Cs3AuBr2 (space group I4/mmm)
functional: DFT (PBEsol)
hole mass (harmonic mean over directions): 0.800 m_e
shear modulus (Hill average): 5.30 GPa
Young's modulus (Hill average): 13.81 GPa
elastic constant C11: 18.50 GPa
elastic constant C12: 13.27 GPa

NaCaP (space group F-43m)
functional: LDA (VWN)
remark: doubtful
hole mass (harmonic mean over directions): 3.352 m_e

CsRbLi3Br5 (space group Cm)
functional: WC
hole mass (harmonic mean over directions): 1.176 m_e
shear modulus (Hill average): 7.88 GPa
Young's modulus (Hill average): 20.26 GPa
Poisson's ratio (Hill average): 0.286
longitudinal speed of sound in a polycrystal: 2.697 km/s

Ba3Al2WO9 (space group P-3m1)
functional: DFT-LDA
remark: doubtful
hole mass (harmonic mean over directions): 1.286 m_e